tetragonal Co₃Pt₅ (110) [P4/mmm], 9.5 Å thick film; BEEF-vdW; electronic density of states near the Fermi level (within about 0.2 eV): 1.124 states/eV per atom; spin polarisation in the vicinity of the Fermi level: -58.10 %; largest single-site spin moment (m_max): 2.038 μ_B
hexagonal RhCu₃Ga₃ (0001) [P6₃/m], 4.1 Å thick film; HISS; electronic density of states near the Fermi level (within about 0.2 eV): 0.641 states/eV per atom
Sc2CuGa2 [C2/m], (010) surface, 8.2 Å film; HISS; electronic density of states near the Fermi level (within about 0.2 eV): 0.433 states/eV per atom
tetragonal MgAgCu (001) [P4/nmm], 10.0 Å thick film; r²SCAN; electronic density of states near the Fermi level (within about 0.2 eV): 0.350 states/eV per atom
tetragonal GeSiC [I4̄m2]; r²SCAN; electronic density of states near the Fermi level (within about 0.2 eV): 0.106 states/eV per atom
monoclinic PtSTe [P2₁/m]; HSE12+SOC; electronic density of states near the Fermi level (within about 0.2 eV): 0.149 states/eV per atom
Y2RhNiAl [Imm2], (100) surface, 8.2 Å film; PBEsol; electronic density of states near the Fermi level (within about 0.2 eV): 0.864 states/eV per atom
ScNbGe, film, in (001) orientation,, slab thickness of about 7 Å, indexed in the ordered cell, Sc atoms nearest the surface replaced with La; BLYP; electronic density of states near the Fermi level (within about 0.2 eV): 0.993 states/eV per atom
tetragonal MoNi₈ [I4/mmm]; PBEsol+SOC; electronic density of states near the Fermi level (within about 0.2 eV): 1.242 states/eV per atom
tetragonal LaPtAuGa₂ (110) [P4/nmm], 4.4 Å thick film; PBEsol; electronic density of states near the Fermi level (within about 0.2 eV): 0.520 states/eV per atom
orthorhombic NbRh₅ [Cmmm]; HSE06; electronic density of states near the Fermi level (within about 0.2 eV): 0.512 states/eV per atom
LaRhSb2 [P4/nmm], (101) surface, 12.0 Å film; MS-B86bl; electronic density of states near the Fermi level (within about 0.2 eV): 0.564 states/eV per atom
monoclinic La₂IrPd (010) [P2₁/m], 8.7 Å thick film; PBEsol; electronic density of states near the Fermi level (within about 0.2 eV): 0.709 states/eV per atom
rhombohedral Mg₄Pt₂Ag (101̄1) [R3̄m], 11.5 Å thick film; TM (remark: doubtful); electronic density of states near the Fermi level (within about 0.2 eV): 0.371 states/eV per atom
Au3Ga2Al [Pmmn], (001) surface, 10.5 Å film; r²SCAN; electronic density of states near the Fermi level (within about 0.2 eV): 0.253 states/eV per atom
tetragonal MgYAu₂ (110) [P4/mmm], 4.8 Å thick film; PBEsol (remark: doubtful); electronic density of states near the Fermi level (within about 0.2 eV): 0.825 states/eV per atom
orthorhombic TaW₃Mo₈ (001) [Immm], 4.7 Å thick film; PBEsol (remark: doubtful); electronic density of states near the Fermi level (within about 0.2 eV): 2.002 states/eV per atom
monoclinic Ba₂Ir₂BGe₂ [C2/m]; PBEsol; electronic density of states near the Fermi level (within about 0.2 eV): 0.389 states/eV per atom; polycrystalline shear modulus in the Voigt-Reuss-Hill approximation: 31.26 GPa; Young's modulus (Voigt–Reuss–Hill average): 80.47 GPa; ν_VRH: 0.287; v_L (polycrystal): 3.499 km/s; aggregate shear-wave velocity V_S: 1.912 km/s
LaRhNiSi2 [P4/nmm], (100) surface, 8.2 Å film; vdW-DF-cx; electronic density of states near the Fermi level (within about 0.2 eV): 0.700 states/eV per atom
trigonal VWTaC₃ (112̄0) [P3m1], 6.1 Å thick film; SG4; electronic density of states near the Fermi level (within about 0.2 eV): 0.487 states/eV per atom
Ca2Ni2Zn [Immm], (100) surface, 4.1 Å film; PBEsol; electronic density of states near the Fermi level (within about 0.2 eV): 0.574 states/eV per atom
rhombohedral CaAg₂Ga (101̄0) [R3̄m], 5.2 Å thick film; HISS (remark: doubtful); electronic density of states near the Fermi level (within about 0.2 eV): 0.383 states/eV per atom
trigonal HfTa₂NbN₄ (112̄0) [P3m1], 6.0 Å thick film; r²SCAN+SOC; electronic density of states near the Fermi level (within about 0.2 eV): 0.485 states/eV per atom
rhombohedral YRhAl₄Ge₂ (112̄0) [R3̄m], 4.1 Å thick film; r²SCAN; electronic density of states near the Fermi level (within about 0.2 eV): 0.275 states/eV per atom